crystal; symmetry; system; functional; calculated band gap [eV]
AlTaO4; P-42_1m; -; DFT (PBE); 3.50
Na3P; Fm-3m; in the Na3As lattice; HSE03; 0.86
Ga5AlN6; Cm; biaxial ε_∥ = -1.2%, (001) plane; DFT (PBEsol); 2.29
In5Ga3Se8; C2; in the In5Ga3Te8 lattice; HSE06@PBE; 1.21